formula & symmetry & case & theory & result \\
\hline
L12 Rh3Ti & - & substitutional yttrium on the rhodium site, 1 out of 24 & r²SCAN & density of states within about 0.4 eV of the Fermi energy 0.795 states/eV per atom \\
Pt7Ag5 & Pmm2 & neutral Pt vacancy (site 2 of 5), 36-atom cell & vdW-DF & density of states within about 0.4 eV of the Fermi energy 0.719 states/eV per atom \\
GaTa4C3 & P63/mmc & substitutional silicon on the gallium site, Si doping level: 16.7% & r²SCAN & density of states within about 0.4 eV of the Fermi energy 0.313 states/eV per atom \\
Co2Pt2NiRh2 & Pm & - & PBEsol & density of states within about 0.4 eV of the Fermi energy 1.363 states/eV per atom; spin polarisation of the electronic states near the Fermi level -25.59 %; maximum site-projected spin moment 1.874 Bohr magnetons; energy relative to the composition-weighted average of Co2Pt2Ni3 and Co2Pt2Rh3 in their R3m forms 16.19 meV atom⁻¹ \\
MoNbO4 & I-4m2 & neutral oxygen vacancy defect (next to 2 Mo and 1 Nb), 30-site supercell & HSE06 & density of states within about 0.4 eV of the Fermi energy 0.179 states/eV per atom \\
PdPtBa4Br2 & P2/m & neutral palladium vacancy defect, 32-site supercell & N12 & density of states within about 0.4 eV of the Fermi energy 0.557 states/eV per atom \\
VMoSb4 & Cm & Re substituting for Mo, 1 in 6 & HSE06 & density of states within about 0.4 eV of the Fermi energy 0.312 states/eV per atom \\
PtCo2Fe & P4mm & - & r²SCAN & density of states within about 0.4 eV of the Fermi energy 0.791 states/eV per atom; spin polarisation of the electronic states near the Fermi level -63.71 %; maximum site-projected spin moment 3.035 Bohr magnetons \\